Calculated properties

According to r2SCAN+D3(BJ), a neutral Ta-on-Te antisite in ZrTaSe2Te2 (P-3m1) (24-atom cell) has an average outward displacement of the defect's nearest neighbors of -0.372 Å and a maximum atomic displacement in the host lattice of 0.374 Å.
At the r2SCAN level, the V(O)[0] defect (next to 3 Al) in ordered In1.5Al0.5O3 (P-6m2) (30-atom cell) shows an average outward displacement of the defect's nearest neighbors of 0.251 Å and a maximum atomic displacement in the host lattice of 0.251 Å.